DFT results

| Formula | Symmetry | System | Method | Remark | Result |
|---|---|---|---|---|---|
| HfN | Fm-3m | Zn migration by the vacancy mechanism, on N's site, paired with a vacancy of N | optB86b-vdW on r2SCAN geometries | not checked against measurements; activation energies built on it missed their lab check | migration barrier (in all three dimensions) 3.44 eV; top of the highest hop in which the guest moves (above the lowest guest-vacancy pair) 3.44 eV |
| InGaZnO4 (IGZO) | P2/m, No. 10 | Sn_{Ga}–Al_{Ga} complex, Ga and Zn ordered in rows, charge +1, atom: Sn with 5 O at 1.98 to 2.12 Å, part of the defect | PBEsol ΔSCF on r2SCAN geometries | such values missed their lab check, which had only other elements | core-level Sn 3d binding-energy shift (relative to Sn on Ga's site at charge +1) 0.02 eV |
| Ni(dmap)2 adsorbed on Al/Ni-terminated NiAl(110) | - | dmap: 1-dimethylamino-2-propoxide | detailed balance with unit sticking on r2SCAN+rVV10//rev-vdW-DF2 | the same calculation in rev-vdW-DF2 missed its lab check on binding energies | log10 of the desorption rate constant in s⁻¹ (200 °C) -8.2; log10 of the desorption rate constant in s⁻¹ (300 °C) -3.8; log10 of the desorption rate constant in s⁻¹ (400 °C) -0.7 |
| gaseous MoCl5(AsH3)⁻ | - | triplet, anion of: (arsine)pentachloromolybdenum | ωB97X-D3(BJ) | - | Hirshfeld charge on the Mo atom 0.45 e; least positive Hirshfeld charge on one Cl atom -0.38 e; most positive Hirshfeld charge on one Cl atom -0.27 e; Hirshfeld charge on the arsine ligand 0.12 e; Hirshfeld spin population on the Mo atom 1.62; lowest Hirshfeld spin population on one Cl atom 0.04 |
| diamond cubic silicon | - | Pt_{Si}–Ga_{Si} complex, net magnetization 1 μB (q = 0), 0 μB (q = -1) | DD-r2SCAN | the spin is unsure; such values missed their lab check | relaxation energy (charge 0, from the geometry of charge -1) 0.17 eV; Huang Rhys factor (charge 0, from the geometry of charge -1) 12; effective phonon energy (charge 0, along the 0/-1 configuration coordinate) 14 meV; relaxation energy (charge -1, from the geometry of charge 0) 0.17 eV; Huang Rhys factor (charge -1, from the geometry of charge 0) 12; effective phonon energy (charge -1, along the 0/-1 configuration coordinate) 14 meV |
| the gas-phase dissociative ionization e⁻ + GaMe(O2CH) → Ga(O2CH) + CH3⁺ + 2 e⁻ | - | - | r2SCAN-D4//ωB97X-D3(BJ) | not checked against measurements | thermochemical threshold energy at 0 K 11.24 eV |
| cyclo[C(CH(CH3)2)CH2CH2C(CH3)CHCH](ads) on Ru(10-15) | - | - | detailed balance with unit sticking on rev-vdW-DF2 | this method missed its lab check on binding energies | log10 of the desorption rate constant in s⁻¹ (200 °C) -15.8; log10 of the desorption rate constant in s⁻¹ (300 °C) -9.7; log10 of the desorption rate constant in s⁻¹ (400 °C) -5.4 |
| amorphous Si3N4 with 4.3 NH2 and 4.3 NH per 100 Å² of surface | - | dichlorobis(cyclopentadienyl)hafnium adsorbed on a full inhibitor layer of acetylacetone (enol) (bound by Hacac + NH2* → C5H7O2* + NH3; 3.4 per nm²), 1.16 nm² periodic slab model | r2SCAN+rVV10 | not checked against measurements; one patch of a glass that a learned potential made; the slab has a lower form | molecular adsorption energy (negative if bound) -0.73 eV |
| H interstitial in amorphous In2O3 | - | charge -1, H bonded to an O whose In neighbours lie at 2.15, 2.22, 2.44 Å, next O at 2.22 Å from the H | r2SCAN | a learned potential made the glass; this method's wavenumbers just missed their lab check | harmonic O-H stretch wavenumber 3700 cm-1; O-H bond length 0.967 Å; Bader charge of H 0.56 e |
| ScRhGe | Pnma, No. 62 | r²SCAN geometry, b < a < c setting | HSE06 + Boltzmann transport with a constant mean free path | not checked against measurements | transverse orbital magnetoresistance Δρ/ρ (averaged over three axes, with field times mean free path at 100 T nm) 0.84 %; transverse orbital magnetoresistance Δρ/ρ (averaged over three axes, with field times mean free path at 1000 T nm) 37 %; longitudinal orbital magnetoresistance Δρ/ρ (averaged over three axes, with field times mean free path at 100 T nm) 0.28 %; longitudinal orbital magnetoresistance Δρ/ρ (averaged over three axes, with field times mean free path at 1000 T nm) 9.2 % |
| H substituting for O in amorphous Al2O3 sandwiched between Ru(0001) electrodes | - | mixed Al/Ru site (2 Al, 1 Ru), 1.1 Å from the electrode's outermost plane at interface 1, 10.5×10¹³ cm⁻² | PBEsol | one site in one model; the defect moves or rebonds away from this site | number of Bader electrons that the electrode gains from the defect 0.86; Bader charge of the H atom -0.27 e |
| the aqueous cleavage of the Si-Si bond of SiH(OH)-Si on an edge of a ten-atom cage cut from silicon and capped with H, as on a (100) face (a cluster model of silicon) by water | - | 3 further explicit waters, in pure water, direct path with no adduct | r2SCAN-D4/SMD//B3LYP-D4 | this method missed its lab check | Gibbs energy barrier at 25 °C (largest rise from the reactants or any minimum reached first) 71.0 kJ/mol; log10 of the Eyring rate per bond in s⁻¹ (25 °C, in pure water) 0.3 |
| excess Zn atom in non-crystalline Al2O3 | - | ground-state site in each structural model, averaged over models | DD-PBE0 on r2SCAN geometries | not checked against measurements; a learned potential made the glass | transition level above valence band (+2/0) 4.90 eV |
| amorphous In-Ga-Zn oxide (In:Ga:Zn = 3:1:2) | - | In atom (bonded to 5 O; 2.97 Å from the defect) at interstitial H (charge -1; as H on metal; nearest metals In at 1.7 Å, Ga at 2.9 Å, In at 3.0 Å, In at 3.4 Å and In at 3.4 Å) | r2SCAN | not checked against measurements; a learned potential made the glass; usually not the lowest form at this charge; without the cell's charged background, about 0.2 eV higher per unit of positive charge; with the core hole its sign may differ | initial-state In 1s binding-energy shift (relative to its element's mean in the defect-free film) 0.17 eV; initial-state In 1s binding-energy shift (relative to the same atom without the defect) 0.07 eV |
| low-density SiO2 glass | - | one Xe atom, passing through a ring of 9 Si and 9 O at one periodic cell's bottleneck, centred 2.69 Å from the nearest atom of the undisturbed structure, closest contact 3.06 Å between Xe of the gas and O of the glass | transition-state theory on r2SCAN+rVV10 | not checked against measurements; the glass is a bond-switching model; the top is approximate, as no saddle converged; uncertain by an order of magnitude or more; a real film may be far more permeable | log10 of the permeability in mol/(m s Pa) (that cell's, dilute gas, 200 °C) -17.4; log10 of the permeability in mol/(m s Pa) (that cell's, dilute gas, 400 °C) -16.4; log10 of the permeability in mol/(m s Pa) (that cell's, dilute gas, 900 °C) -15.4 |
| a-HfO2 (6.7 OH/nm²) | - | full inhibitor layer of hexafluoroacetylacetone (enol) (bound by Hhfac + OH* → C5HO2F6* + H2O), grafting density 2.5 molecules/nm², 1.19 nm² simulation cell | r2SCAN+rVV10 | one patch of a glass that a learned potential made | diameter of the widest opening once the most weakly held molecule is removed 4.3 Å; fraction of the surface covered by the molecules' van der Waals spheres 0.88; diameter of the widest opening 2.4 Å; mean height of the molecules' top atoms above the surface 3.5 Å |
| aqueous conversion of [Cu(HSO4)(H2O)5]⁺ (octahedral, doublet, ligand bound by 1 sulfuryl O, protonated at sulfuryl O) to [Cu(HSO4)(H2O)4]⁺ (square pyramidal, doublet, ligand bound by 1 sulfuryl O, protonated at sulfuryl O) | - | balanced by liquid water; ligand, in any protonation state: sulfate | LC-ωPBE-D3(BJ)/SMD//B3LYP-D4 with no outer waters | not checked against measurements | standard Gibbs energy change at 25 °C 5.1 kJ/mol |
| alpha-aluminum oxide | R-3c, No. 167 | point defect P_{Al}, charge +1, spin 1/2, about C3 symmetry, nucleus: O with 4 Al at 1.85 to 1.97 Å, 4.88 Å from the atom with the most spin, mean of 3 alike | DD-PBE0 on HSE06 geometries | this charge is never the stable one | isotropic ¹⁷O hyperfine coupling a -3.81 MHz; axial ¹⁷O hyperfine coupling b (A∥ = a + 2b) -0.86 MHz; quadrupole coupling eQVzz/h of ¹⁷O 2.57 MHz; net spin on the atom (in its Voronoi cell) 0.005 electrons |
| gas-phase DEA reaction H2NO + e⁻ → NH2 + O⁻ | - | - | r2SCAN-D4//ωB97X-D3(BJ) | not checked against measurements | thermochemical threshold energy at 0 K 2.43 eV |
| interstitial La in organosilicate glass (SiCOH) with a methyl-to-Si ratio of 1 | - | EF = (E_VBM + E_CBM)/2 | r2SCAN+rVV10 on r2SCAN geometries | not checked against measurements; the glass is a bond-switching model; a higher charge may be more stable | most stable charge state 1 e |
| gaseous PtOBr2 | - | name: dibromooxoplatinum | r2SCAN-D4//ωB97X-D3(BJ) | the singlet is spin-contaminated, so the true gap may differ much; a ground state's spin is unsure | electronic energy of the singlet relative to the triplet 0.09 eV |
| aqueous cleavage of the Si-C bond of SiF-CH2 at a corner of the cage Si4(CH2)6, whose other corners bear H (a cluster model of SiC) by water | - | associative mechanism, in pure water, 3 extra water molecules treated explicitly | ωB97M-V/C-PCM//B3LYP-D4 | this method missed its lab check; in ωB97M-V/SMD it lies below a neighboring minimum, so is no barrier from that side | Gibbs energy of the second transition state relative to the separated reactants (2 H transfers, 25 °C) 156.7 kJ/mol |
| cleavage of fluorine from surface-bound SiF3I, with SiF2I and F both staying adsorbed, on tetragonal WSi2(112) terminated by silicon | - | - | r2SCAN+rVV10//rev-vdW-DF2 | not checked against measurements | reaction energy (each species adsorbed separately) -1.26 eV |
| gaseous Mg(NH2)(OiPr) | - | name: amido(isopropoxo)magnesium | ωB97X-D3(BJ) | - | zero-point energy 3.329 eV |
| N on O's site in amorphous In-Ga-Zn oxide (In:Ga:Zn = 1:2:1) | - | charge +1, as N bonded to an O, with O bonded to Zn at 1.92 Å, Ga at 2.10 Å, and N bonded to Ga at 1.88 Å, Ga at 1.90 Å, In at 2.11 Å | r2SCAN | a learned potential made the glass | O-N bond length 1.502 Å; highest harmonic wavenumber of the defect's atoms, with the host held 882 cm-1; Bader charge of that O -0.85 e; Bader charge of that N -0.98 e |
| gas-phase dissociative ionization e⁻ + HfMeCl3 → HfMeCl2⁺ + Cl + 2 e⁻ | - | - | PBE0-D3(BJ)//ωB97X-D3(BJ) | not checked against measurements | thermochemical threshold energy at 0 K 12.58 eV |
| the gas-phase dissociative ionization e⁻ + BCl3(OH2) → BCl2(OH2)⁺ + Cl + 2 e⁻ | - | - | r2SCAN-D4//ωB97X-D3(BJ) | not checked against measurements | thermochemical threshold energy at 0 K 10.62 eV |
| the aqueous cleavage of the Ge-Ge bond of GeH(SiH3)2-GeH3 (a cluster model of SiGe) by water | - | 3 further explicit waters, in pure water, direct path with no adduct | ωB97M-V/SMD//B3LYP-D4 | this method missed its lab check; in ωB97M-V/SMD it lies below a neighboring minimum, so is no barrier from that side | Gibbs energy of the second transition state relative to the separated reactants (H transfer, 25 °C) 160.5 kJ/mol |
| hexagonal gallium nitride | - | point defect K_{Ga}, net magnetization 2 μB (q = 0), 1 μB (q = -1) | HISS + one-dimensional multiphonon theory with HSE06 coupling | the spin is unsure; from an extrapolated curve; other routes probably dominate; such values missed their lab check badly, and real capture can be far faster | direct multiphonon capture cross-section at 300 K (hole capture at charge -1) 8.6e-17 cm² |
| an isolated pair of neutral He and I atoms | - | lowest electronic state found, head-on collision, by centre-of-mass energy | scalar-relativistic Hartree-Fock | not checked against measurements | distance of closest approach (at 1000 eV) 0.2904 Å; distance of closest approach (at 3000 eV) 0.1663 Å |
| bilayer heterojunction with a WS2 top layer and a polar CuInP2Se6 bottom layer | - | 2×2 on 1×1 supercell, polar layer strained to match, on reversing its polarization from pointing away from WS2 to pointing toward it | HSE06 on r2SCAN+rVV10 geometries | not checked against measurements | change in the valence band offset (WS2's edge minus the polar layer's) -0.358 eV; change in the conduction band offset (WS2's edge minus the polar layer's) -0.400 eV; change in the mean electrostatic potential at WS2's atoms relative to the polar layer's 0.368 V |
| single adatom of Mo on W(110) with one quarter of its top-layer sites taken by Mg | - | - | transition-state theory on PBEsol with r2SCAN+rVV10's prefactor | not checked against measurements; the added element's arrangement is assumed; the prefactor is assumed, and may be tenfold off | rate per path of exchange with a surface atom (25 °C) 1.9e-25 s⁻¹; rate per path of exchange with a surface atom (100 °C) 7.9e-18 s⁻¹; rate per path of exchange with a surface atom (250 °C) 3.9e-09 s⁻¹; rate per path of exchange with a surface atom (400 °C) 0.00025 s⁻¹ |